Computed values

| Crystal | Functional | Valence offset (film less substrate) [eV] | Conduction offset (film less substrate) [eV] |
|---|---|---|---|
| SnO2(100)/AlF3(01-12) | r2SCAN+rVV10 with HSE06 band edges | 2.14 | -5.75 |